Calculated properties

Compound & System & Method & Mo 5s character of the excess-electron orbital in the relaxed anion [%] & Mo 4d character of the excess-electron orbital in the relaxed anion [%] & Fraction of the relaxed anion's excess-electron orbital outside the occupied free-atom shells [%] & r_rms (added-electron orbital, anion at its optimized geometry) [Å] \\
\hline
gaseous Mo(iPrCp) & name: (isopropylcyclopentadienyl)molybdenum & ωB97M-V//ωB97X-D3(BJ) & 73 & 13 & 9 & 2.4 \\
gaseous MoCl(PMe3) & name: chloro(trimethylphosphine)molybdenum & ωB97M-V//ωB97X-D3(BJ) & 59 & 33 & 6 & 2.7 \\